Crystal & Space group & System & Functional & Result \\
\hline
trigonal MgZnO$_2$ & P3m1 & - & DFT-r2SCAN & cell volume per atom 11.8 Å³/atom \\
hexagonal LiO & P63/mmc & neutral Li vacancy (site 2 of 2), 32-atom cell, O-rich & MACE-MPA-0 (machine-learned potential) & energy of formation -0.10 eV \\
trigonal AgGaO$_2$ & P3m1 & (11-20) surface plane, film thickness 7.8 Å & DFT-PBE & ionization potential (IP) 6.07 eV \\
rhombohedral In$_2$TeSe & R3m & - & r²SCAN+rVV10 & m$_h$* (harmonic average over directions) 0.120 m_e \\
monoclinic H$_2$CdGeO$_4$ & Pm & neutral hydrogen monovacancy (site 2 of 2), supercell size: 32 atoms & DFT-PBEsol & total spin magnetic moment of the cell 0.974 μB; maximum spin magnetic moment on a single atom 0.244 μB \\
Sb2Ga2Se4TeS & Pm & - & PBE+D3(BJ) & D$_{calc}$ 5.914 g/cm^3; average nearest-neighbor distance ⟨d$_{NN}$⟩ 2.621 Å; a-axis length 6.771 Å; b-axis lattice constant 3.834 Å; c-axis lattice parameter 9.558 Å; β (conventional cell) 103.7 ° \\
orthorhombic HfTiO$_4$ & Pmma & (100) surface plane, film thickness 3.9 Å & DFT-PBEsol & ionization potential (IP) 7.12 eV \\
orthorhombic Hf$_3$TiO$_8$ & Immm & - & optB88-vdW & computed minimum direct band gap 2.594 eV \\